Within HSE, the O interstitial (O_i) in GaN (neutral charge state) is found to have an on-site force constant of O along the softest direction of 2.3 eV/Å², an on-site force constant of O along the intermediate principal axis of 18.2 eV/Å² and an on-site spring constant k_max of oxygen in the direction of greatest stiffness of 44.4 eV/Å².
Within HSE06 on r2SCAN geometries, an O atom (bonded to 3 In and 1 Ga; 3.43 Å from the defect) at interstitial H (charge +1; as a hydroxyl; nearest metals Zn at 2.4 Å, Zn at 2.5 Å, Zn at 2.6 Å, Ga at 2.6 Å and In at 2.6 Å) in amorphous InGaZnO4 generated with a cooling rate of 270 K/ps (remark: such values missed their lab check; a learned potential made the glass) is found to have a ¹⁷O quadrupolar coupling constant C_Q of 1.68 MHz.
the aqueous species WO2F3(H2O)⁻ (singlet state, distorted octahedral geometry) was studied in ωB97M-V/SMD//B3LYP-D4 with no outer waters, where its IAO partial charge of W equals 2.17 e, its average F ligand charge (IAO) equals -0.60 e, its IAO-derived charge of the aquo ligand equals 0.13 e, its avg. O(oxo) IAO charge equals -0.75 e and its IAO charge on the most positive H equals 0.435 e.
Within HSE06 on r2SCAN geometries, an O atom (bonded to 3 In at 2.10 to 2.15 Å) in amorphous In-Zn oxide (In:Zn = 5:1) (defect-free, quenched sample 1) (remark: such values missed their lab check; a learned potential made the glass) is found to have a ¹⁷O quadrupolar coupling constant C_Q of 5.62 MHz.